pristine Pt(111), reaction Ru(chd)(CO)3 → C9H7O3Ru* + H* (by C-H scission; Ru(chd)(CO)3 = tricarbonyl(1,3-cyclohexadiene)ruthenium), 1.07 nm² cell; RPBE//r2SCAN+rVV10 (remark: r2SCAN+rVV10 missed its lab check on barriers; its electronic state is in doubt; the adsorbed molecule has a nearly broken bond); activation energy from the adsorbed state 0.65 eV
Si(100)-2×1:Cl, with a single Cl on every dimer atom, inhibitor layer of butanethiol (bound by BuSH + Cl* → C4H9S* + HCl), 1.18 nm² cell, 0.8 molecules per nm²; r2SCAN+rVV10 (remark: this layer may not form); mean interatomic distance of the S-Si bonds to the surface 2.11 angstrom; average Bader charge on each molecule's largest adsorbed fragment -0.62 e; supercell dipole moment change from the uninhibited surface, positive when the positive end points to the vacuum 0.31 e Å
the reaction Si2H6* → 2 SiH3* on Mo(110) precovered with 3.6 Br per nm², 1.12 nm² cell; RPBE//rev-vdW-DF2 (remark: not checked against measurements; it may split as it lands; an adsorbed state may be short-lived); ΔE$_{r}$ (each adsorbed species calculated separately) -1.94 eV
wurtzite AlN with Lu on 16.7% of the cation sites, (0001) film at +3% biaxial strain, one quasi-random Al40Lu8N48 cell, uniform polarization reversal through the layered hexagonal structure; r2SCAN+rVV10; mean anion displacement between the two polarization states, relative to the cations 0.994 angstrom; mean effective charge of an anion over its switching displacement -3.07 e
w-ZnO:Mg with Mg at 50% of cation sites, (0001) film at -2% biaxial strain, one quasi-random Zn24Mg24O48 cell, uniform polarization reversal through the layered hexagonal structure; r2SCAN+rVV10; P$_{s}$ = ΔP/2 along the c axis 89.8 μC/cm²; mean anion displacement between the two polarization states, relative to the cations 1.313 angstrom; mean effective charge of an anion over its switching displacement -1.96 e
vacant O site in a stack of non-crystalline SiO$_{2}$ between TaN(001) contacts with 4.0×10¹⁴ more O atoms per cm², 5.9 Å from the electrode's outer plane at interface 1, in the amorphous SiO2, at a site bonded to 2 Si, 8.0×10¹³ per cm²; HSE06 hybrid DFT (remark: one site in one model; not checked against measurements); defect formation energy, E$_{F}$ set by the metal electrode, μ from the total energy of the O$_{2}$ molecule 5.69 eV; ΔE(O: this site → nearer interface), negative if favorable 2.32 eV
reaction Ti(CH3)2Cp2* → Ti(CH2)(CH3)Cp2* + H* on Si-terminated C54-TiSi2(111); rev-vdW-DF2; d(C–H) at the transition state for the bond being cleaved 1.46 angstrom; imaginary frequency of the transition state (magnitude, rigid slab) 1061 1/cm; net atomic Bader charges summed over the adsorbate in the transition state -0.65 e; ZPE correction to the forward barrier -0.10 eV
reduced-density amorphous InGaZnO$_{4}$ (ρ = 5.24 g cm⁻³), O atom (bonded to 1 In, 1 Ga and 1 Zn; 3.47 Å from the defect) at an O vacancy (charge +2; the missing O was bonded to 2 In and 2 Zn; nearest metals In at 2.0 Å, Zn at 2.2 Å, Zn at 2.3 Å, Ga at 3.4 Å and Ga at 3.8 Å); LAK on r2SCAN geometries (remark: such values missed their lab check; a learned potential made the glass; includes a lasting rearrangement of the glass); ¹⁷O QCC (C_Q) 3.92 MHz
the aqueous cleavage of the Si-Si bond of SiH2-SiH2 in the ring SiH2(SiH2)3 (a cluster model of amorphous silicon) by HF2⁻, 3 further explicit waters, etchant at 1 mol/L, associative path; PBE0-D3(BJ)/SMD//B3LYP-D4 (remark: this method missed its lab check; the change with temperature is unreliable); log10 of the Eyring rate constant per bond (s⁻¹) at 80 °C and 1 M etchant 2.5
gaseous AsEt3, name: triethylarsine; CCSD(T)//ωB97X-D3(BJ); vertical ionization potential 8.37 eV; IE_ad 7.71 eV
GeCl$_{3}$(OH)(aq) + H$_{2}$O = GeCl$_{3}$(OH)$_{2}$⁻ + H⁺; PBE0-D3(BJ)/SMD//B3LYP-D4 with 12 explicit outer waters (remark: the same calculation in ωB97M-V/SMD missed its lab check; the method's mean absolute error on like measurements is 2.2 log units; a structure keeps a stray imaginary mode); pKa value at 25 °C -1.5
amorphous indium gallium zinc oxide with an atomic ratio of In:Ga:Zn = 4:1:1, O atom (bonded to 1 In and 3 Zn; 3.38 Å from the defect) at an O vacancy holding one H (charge -1; as H on metal; the missing O was bonded to 1 In and 2 Ga; nearest metals Zn at 1.7 Å, In at 1.8 Å, In at 2.3 Å, In at 2.4 Å and Ga at 3.5 Å); r2SCAN meta-GGA (remark: not checked against measurements; a learned potential made the glass; metals trap two of the electrons, and in HSE06 such forms are almost never as stable as charge +1; without the cell's charged background, about 0.2 eV higher per unit of positive charge; with the core hole its sign may differ); ΔE$_{B}$(O 1s, initial state) with respect to the pristine-film O average 0.22 eV; O 1s binding energy shift in the initial-state approximation, relative to the same atom without the defect -0.22 eV
splitting of chemisorbed SiBrCl into adsorbed SiBr and a chlorine adatom on Si-terminated NbSi$_{2}$(10$\bar{1}$2); harmonic transition-state theory on RPBE//rev-vdW-DF2; log10 of the forward rate constant in s⁻¹ at 200 °C 9.2; log10 of the forward rate constant in s⁻¹ at 300 °C 9.7; log10 of the forward rate constant in s⁻¹ at 400 °C 10.1; log10 of the site-normalized backward rate constant in s⁻¹ at unit coverages, 300 °C 2.9
α-cristobalite SiO2(101) with 4.9 single silanols per nm², band of the bend of OH bonded to Si (the 2nd highest in wavenumber of 3 such; one mode per cell) at the reacting site after the step Mo(CO)6 → Mo(CO)5* + CO, 1.6 nm² cell; rev-vdW-DF2 (remark: such values missed their lab check in r2SCAN+rVV10; the product may have lower forms); harmonic frequency ω 870 1/cm
β-Ga2O3 (C2/m), N on O's site next to a vacancy of O, charge +2, spin 1/2, on the O site with 4 Ga at a mean 2.01 Å and the O site with 3 Ga at a mean 1.87 Å, about C1 symmetry, nucleus: N with 3 Ga at 1.89 to 1.93 Å, part of the defect and with the most spin; PBEsol on HSE06 geometries; isotropic hyperfine parameter A$_{iso}$ of ¹⁴N 28.1 MHz; ¹⁴N anisotropic hyperfine constant b (A∥ = a + 2b) 37.1 MHz; quadrupolar coupling constant C$_{Q}$ for nitrogen-14 3.27 MHz; local spin population from Voronoi analysis 0.789 electrons
strontium- and tin-codoped wurtzite GaN, with 4.17% and 4.17% of cation sites occupied, respectively, stress-free, one quasi-random Ga44Sr2Sn2N48 cell; HSE06 hybrid DFT (remark: this method missed its lab check); calculated band gap E$_{g}$ (counting any defect levels) 2.69 eV
rock salt ZnO with uncompensated vacancies on 2.08% of the O sites, stress-free, Zn48O47 cell; HSE06 on r2SCAN+rVV10 geometries (remark: this method missed its lab check); calculated band gap E$_{g}$ (counting any defect levels) 1.63 eV
SiH$_{2}$OC(CF$_{3}$)(CHC(CF$_{3}$)(O))_ad → hfac_ad + SiH$_{2}$_ad at the copper (111) surface, hfac: hexafluoroacetylacetonate; harmonic transition-state theory on r2SCAN+rVV10//rev-vdW-DF2 (remark: the same calculation in rev-vdW-DF2 missed its lab check on barriers); log10 of the forward rate constant in s⁻¹ at 200 °C 7.0; log10 of the forward rate constant in s⁻¹ at 300 °C 8.0; log10 of the forward rate constant in s⁻¹ at 400 °C 8.7; log10 of the site-normalized backward rate constant in s⁻¹ at unit coverages, 300 °C 10.5
alpha-tin monoxide (P4/nmm, no. 129), interstitial Mg (Mg$_\text{i}$); HSE06 hybrid DFT (remark: an unsure finite-size correction; a lower state may be missing; a less sure level; a charge may not be stable; this method missed its lab check); transition level ε(+/2+) measured from the VBM 0.21 eV; transition level ε(+/2+) measured down from the CBM 0.14 eV; transition level ε(0/+) measured from the VBM 0.29 eV; transition level ε(0/+) measured down from the CBM 0.06 eV
gas-phase reaction AlCl2(NEtMe) → AlCl2 + NEtMe; a collision-limit estimate on PBE0-D3(BJ) (remark: not checked against measurements); upper-limit estimate of log10(k$_{∞}$ / s⁻¹) at T = 200 °C -20.7; upper-limit estimate of log10(k$_{∞}$ / s⁻¹) at T = 300 °C -13.7; upper-limit estimate of log10(k$_{∞}$ / s⁻¹) at T = 400 °C -8.8
clean (0001)-oriented α-Al$_{2}$O$_{3}$ surface, C atom (bonded to 3 H and O) of intact adsorbed SiMe3(OMe), coverage 0.73 per nm²; r2SCAN on r2SCAN+rVV10 geometries (remark: at best metastable, as a reacted form is lower); initial-state Bader charge of C (no core hole) 0.43 e; Bader charge on C in the core-hole state, including the charge of the hole -0.61 e; adsorbate Bader electron gain in the core-hole state (overstates charge transfer) 0.10
hydroxylated m-ZrO$_{2}$($\bar{1}$11) slab with 4.5 bridge-bonded OH per nm² of surface, surface Zr atom (bonded to 6 O, and to Cl of the adsorbate; 1.6 Å below the adsorbate-free surface's top heavy atom) beside the adsorbed product of the step O-HfCl3* + H2O → O-HfCl2(OH)* + HCl (earlier: HfCl4 binds at O-H and loses Cl as HCl), coverage 0.75 per nm²; r2SCAN on r2SCAN+rVV10 geometries (remark: the product may have lower forms); initial-state Bader charge of Zr (no core hole) 2.63 e; Bader charge on Zr in the core-hole state, including the charge of the hole 2.69 e
amorphous Si3N4 with 4.3 NH2 and 4.3 NH per nm², reaction C3H7Cl2Si* + H2O → C3H8Cl2OSi + H* at a full inhibitor layer of trichloro(propyl)silane (bound by Si(nPr)Cl3 + H* → SiC3H7Cl2* + HCl; 2.6 per nm²), 1.16 nm² cell; HSE06-D3(BJ)//r2SCAN+rVV10 (remark: r2SCAN+rVV10 missed its lab check on layers' densities and losses; a higher saddle may lie on the way; its edge-sharing tetrahedra may be unusually reactive; one patch of a glass that a learned potential made; the slab has a lower form); activation energy from the adsorbed state 1.22 eV; ΔE‡ relative to the separated reactants 0.91 eV
Si(OEt)4 adsorbed on chlorinated monoclinic HfO2(-111), with 2.3 terminal Cl and 6.9 bridging Cl per nm², coverage 0.76 per nm², intact; r2SCAN+rVV10 (remark: not checked against measurements); energy of adsorption, negative when adsorption is favorable -0.72 eV
perovskite-structured SrTiO$_{3}$, (001) film at +2% biaxial strain, space group Ima2, pseudocubic axes a ≤ b, single domain at 0 K and fixed strain; DFT-LDA (remark: the same calculation in r2SCAN+rVV10 missed its lab check; the cell is polar, so this may be a frozen ferroelectric's response; omits the quantum motion that keeps real SrTiO3 non-polar); average total (electronic + ionic) dielectric constant 85.4; out-of-plane static dielectric constant 90.0; static k-value in the a direction 82.8; static permittivity ε$_{b}$ 83.5; static dielectric constant along c 90.0
aqueous conversion of [Ta(SO3)(OH)3(H2O)] (distorted octahedral, singlet, ligand bound by 2 O) to [Ta(HSO3)(OH)4(H2O)] (octahedral, singlet, ligand bound by 1 O, protonated at O), balanced by liquid water; ligand, in any protonation state: sulfite; ωB97M-V/SMD//B3LYP-D4 with no outer waters (remark: not checked against measurements); standard free energy change ΔG° at 25 °C 19.0 kJ/mol
cubic rocksalt (B1) Al$_{0.75}$Sc$_{0.25}$N with 12.5% lutetium substitution on the cation sublattice, stress-free, one quasi-random Al30Sc12Lu6N48 cell; HSE06 on r2SCAN+rVV10 geometries (remark: not checked against measurements); valence band offset relative to the wurtzite phase (anion-aligned) 1.24 eV; ΔE$_{c}$ relative to wurtzite (anion-aligned) -1.20 eV
gas-phase reaction GaMe3(NCMe) → GaMe3 + MeCN, NCMe: acetonitrile; CCSD(T)//PBE0-D3(BJ); bond dissociation enthalpy at 298 K 43.0 kJ/mol
reaction Ni(tmeda)* → Ni* + tmeda* on Ni-terminated δ-Ni2Si(100) (axes b < a < c), tmeda: tetramethylethylenediamine; harmonic transition-state theory on rev-vdW-DF2 (remark: this method missed its lab check on barriers); log10 of the forward rate constant in s⁻¹ at 200 °C 4.4; log10 of the forward rate constant in s⁻¹ at 300 °C 6.0; log10 of the forward rate constant in s⁻¹ at 400 °C 7.1; log10 of the site-normalized backward rate constant in s⁻¹ at unit coverages, 300 °C 6.8
single Pb atom on unsupported 1H-phase WS$_{2}$ monolayer with a W vacancy and three of the S atoms bonded to it also missing, cut from the upper face, where it lands from above, in a periodic sheet of 77 atoms; HSE06+rVV10 on r2SCAN+rVV10 geometries; absolute HOMO level on the vacuum scale, atom side -5.23 eV; bottom empty electronic level, measured from the vacuum level on the side where the atom sits -4.44 eV
magnesium- and hafnium-codoped wurtzite Al$_{0.75}$Sc$_{0.25}$N, with 8.33% and 8.33% of cation sites occupied, respectively, stress-free, one quasi-random Al28Sc12Hf4Mg4N48 cell; DFT-LDA (remark: not checked against measurements); cell length a 3.284 angstrom; c-axis lattice constant 4.901 angstrom
polar orthorhombic (Pca21) ZrO2 with Y on 12.5% of the cation sites, Ce on 6.25% of the cation sites and compensating vacancies on 3.12% of the O sites, stress-free, one quasi-random Zr26Y4Ce2O62 cell, uniform polarization reversal through the tetragonal structure; r2SCAN+rVV10 (remark: not checked against measurements; the polar phase is strongly distorted; includes an atom's hop to another site); energy difference between the reversed and initial states at fixed dopant positions 5.8 meV per formula unit; P$_{s}$ = ΔP/2 along the c axis 29.5 μC/cm²